We ran HSE06 hybrid DFT on ordered Si₀.₅Ge₀.₅ (Pmma) and found that its theoretical energy gap is 0.94 eV. As measured, Si0.5Ge0.5 (alloy, amorphous) has an optical gap of 1.45 eV (film, hydrogenated a-Si,Ge:H, about 50 at.% Ge, glow discharge, Tauc plot).
We ran HSE06 hybrid DFT on HgSn₄S₅ (R3̄m) and found that its theoretical energy gap is 0.21 eV.
We ran MS2 on KRhSSe (R3m) and found that its theoretical energy gap is 1.47 eV.
When V₂S₅ (divanadium pentasulfide) (P2₁/m) is calculated with HSE06+D3(BJ), the theoretical energy gap is 0.44 eV.